[hybrid DFT (HSE06)] ordered Ba2.5Sr0.5LaSn4 in I4/mmm: average DOS within approximately ±0.4 eV of the Fermi level = 0.464 states/eV per atom
[DFT (LDA)] MnSn6 in Cmcm: average DOS within approximately ±0.4 eV of the Fermi level = 0.625 states/eV per atom, spin polarisation near the Fermi level = -16.20 %, maximum local spin moment = 3.118 Bohr magnetons
[r²SCAN-L] ordered W0.5Mo0.5VSe4 in Cm, (100) in-plane biaxial strain of -2.4%: average DOS within approximately ±0.4 eV of the Fermi level = 0.421 states/eV per atom
[MVS] Sb5AlN3As3 in P3m1: average DOS within approximately ±0.4 eV of the Fermi level = 0.347 states/eV per atom